DFT results

Compound, Symmetry, Functional, net magnetization [μB/atom]
LiBi3O5, #197, PBEsol, 0.0
PtHg2, #123, r2SCAN, 0.0
ZrZn3, Pm-3m, r2SCAN, 0.0
orthorhombic SiSe2, #72, r2SCAN+rVV10, 0.0